First-principles data

Within r2SCAN+U, F6 Mo1 Na1 Rb2 (space group No. 225) is found to have an average electron effective mass of 0.51 m₀. Within r²SCAN, strontium tantalum oxynitride (space group No. 9) is found to have an energy separation ΔE to the next valence band of 0.70 eV. Within r2SCAN+SOC, Li8 S1 Sb2 (space group No. 71) is found to have a spin-splitting energy ΔE (VB) of 0.00 meV, a k-linear spin-splitting coefficient of the valence band of 0.00 eV Å, a spin-splitting energy ΔE (CB) of 0.00 meV and a conduction band spin splitting parameter α_c of 0.00 eV Å. Al8 Cu4 Zr1 (space group No. 139) was studied in r²SCAN, where its Zr-site V_zz equals -1.09 ×10²¹ V/m², its quadrupole asymmetry parameter for zirconium equals 0.00, its unsigned quadrupole coupling constant (QCC) of Zr equals 4.64 MHz, its highest nuclear quadrupole resonance frequency of zirconium equals 1.39 MHz, its Cu-site V_zz equals -1.96 ×10²¹ V/m² and its quadrupole asymmetry parameter for copper equals 0.40.